HSE06 on r²SCAN geometries run on a-InGaZnO4 at a low density of 5.24 g/cm³, O atom (bonded to 1 In, 1 Ga and 1 Zn; 2.90 Å from the defect) at an O vacancy holding two H (charge +2; as one H on metal and a hydroxyl; the missing O was bonded to 2 In and 2 Zn; nearest metals In at 2.0 Å, In at 2.2 Å, Zn at 2.2 Å, Zn at 2.3 Å and Ga at 3.4 Å) (remark: such values missed their lab check; a learned potential made the glass) finished: ¹⁷O QCC (C_Q) = 5.77 MHz